[HSE06-D3//r²SCAN+rVV10] HCl adsorbed on α-cristobalite SiO2(101) with 4.9 Cl per nm², coverage 0.61 per nm², intact (remark: not checked against measurements): adsorbate binding energy Eb (more negative = stronger binding) = -0.20 eV